We ran r2SCAN+rVV10 on KAgBr2 in P3m1 and found that its formation energy is -1.12 eV per atom. We ran r2SCAN+rVV10 on CaNi2As2 in I4/mmm and found that its net magnetic moment is 0.00 μB per atom.